r2SCAN+U run on cubic Cr4 O12 Pa1 Zn3 (Im3̄, #204) finished: reflectivity at 450 nm = 19 %, reflectivity at 550 nm = 18 %, reflectivity at 633 nm = 21 %, reflectivity at 650 nm = 21 %
r²SCAN run on Ba2Ag2Ga3 (C2/m) finished: CIELAB lightness L* = 79, a* value = -2, b* value = 3, C*_ab = 4
r2SCAN+rVV10 shifted to the HSE06 gap run on hexagonal zirconium diselenide (ZrSe₂) (P6₃mc, #186) finished: index of refraction at 589 nm for light polarized perpendicular to the c-axis = 4.60, index of refraction for c-polarized light (589 nm) = 3.43
r²SCAN run on hexagonal Al2 Ni3 Y1 (P6/mmm, #191) finished: reflectivity at 450 nm = 43 %, reflectivity at 550 nm = 43 %, reflectivity at 633 nm = 55 %, reflectivity at 650 nm = 59 %
r²SCAN run on monoclinic Ba1 O6 P1 V1 (P2₁/c, #14) finished: K/μ = 2.17, compressional wave velocity = 5.28 km/s, transverse sound velocity = 2.82 km/s, average sound velocity = 3.15 km/s, θ_D = 391 K, minimum lattice thermal conductivity = 1.1 W/mK
r2SCAN+U run on KTlUBr6 (P-31c) finished: formation energy from the elements = -1.6 eV/atom
r2SCAN+rVV10 run on trigonal Br9 Rb3 Tl2 (P3̄m1, #164) finished: Rb 4p PDOS per atom integrated over occupied states = 6.0, VBM-referenced center of mass of the occupied Rb 4p partial DOS = -9.38 eV, Tl 6s PDOS per atom integrated over occupied states = 1.1, VBM-referenced center of mass of the occupied Tl 6s partial DOS = -5.79 eV, Tl 6p PDOS per atom integrated over occupied states = 1.5, Br 4p PDOS per atom integrated over occupied states = 5.4
r²SCAN run on cubic Co2 Hf1 Zn1 (Fm3̄m, #225) finished: volume-normalised absorption cross-section of a small spherical particle in water over 400–700 nm = 14 μm²/μm³, volume-normalised absorption cross-section of a small spherical particle in water over 700–1350 nm = 4.9 μm²/μm³